1. initially bare TiN(100), then modified (N replaced by O: 1.4 per nm²), recoil ejection of TiO from the surface, kick along the outward normal to the group TiO as a whole with ligands that it shared with its neighbours, which has 4 Ti-N and 4 O-Ti bonds to the surface and whose Ti lies 0.20 Å below the highest atom, 0.71 nm² cell at 0 K, one trajectory after a recoil of 11.17 eV: r2SCAN molecular dynamics upward displacement of the TiO after 109.96 fs 3.54 angstrom, upward displacement of the TiO after 139.62 fs 4.03 angstrom